Cu₄PtRh₃ (space group P2/m) by r2SCAN => DOS within ~0.2 eV of EF 0.825 states/eV per atom
SnAl₂MgO₆ (space group P-3m1), at 6 GPa by r²SCANh => strong-absorption onset (α = 10 μm⁻¹) 6.368 eV, 589 nm reflectivity 8.025 %, refractive index at a wavelength of 589 nm 1.788, imaginary refractive index (589 nm) 0.050, refractive index at a wavelength of 193 nm 1.955, imaginary refractive index (193 nm) 0.160
VNbS₄ (space group C2/m) by HSE06+D3(BJ) => net magnetic moment μ 0.33 μ_B/atom
SrCaB4C4 (space group P4/mcc) by HSE06 => calculated density 3.229 g/cm^3, average distance from each atom to its closest neighbor 1.788 Å, a-axis length 5.364 Å, unit-cell parameter c 7.826 Å
Cs2NiF5 (space group P4/mmm) by r2SCAN => θD from the mean sound velocity 229.5 K
KNiCl3 (space group Pm-3m) by PBEsol (remark: not the ground state; doubtful) => E_f -1.17 eV atom⁻¹
Pd₉Co₂Mn (space group P4/mmm), on the lattice of MnCo2Ni9 by PBEsol => net magnetic moment μ 0.73 μ_B/atom
Ti2Nb3Co5 (space group P4/mmm) by r2SCAN => calculated density 8.296 g/cm^3, average distance from each atom to its closest neighbor 2.555 Å, a-axis length 2.809 Å, unit-cell parameter c 16.98 Å, average Co-site bond length (14 nearest neighbors) 2.783 Å
Ti₂MgO₄ (space group Fd-3m), -2.4% biaxial strain in the (111) plane by r2SCAN => mean atomic volume 10.6 Å^3/atom
Ru₅CrSi₄ (space group P4/mmm) by HSE06 (remark: not the ground state) => mean atomic volume 12.4 Å^3/atom
PdCoTi₂ (space group P4/mmm) by r²SCAN+rVV10 => DOS within ~0.2 eV of EF 1.080 states/eV per atom, Fermi-surface average of vF 2.345 10⁵ m/s
In₂Sc₂P₃F₃ (space group C2), +1.5% uniaxial strain along [010] by HSE06 => calculated bandgap 1.25 eV
RuTa₂Si₂ (space group P4/mbm) by PET-OMat-S (machine-learned potential) (remark: without LO-TO splitting) => highest phonon wavenumber at q = 0 (without LO–TO splitting) 460 cm⁻¹
Rb2SnH5F (space group I4mm), +1.5% uniaxial strain along [100] by PBEsol => orientationally averaged effective hole mass (harmonic average) 0.970 mₑ, optical transition energy (median) 7.086 eV, elastic strain energy 0.162 meV/atom, uniaxial stress σ (positive in tension) 0.301 GPa
Ti2BiAs (space group R-3m) by r2SCAN => E_f -0.59 eV atom⁻¹
1T-HfSe2 (space group P-3m1), +1.5% uniaxial strain along [0001] by rev-vdW-DF2 => mean atomic volume 25.2 Å^3/atom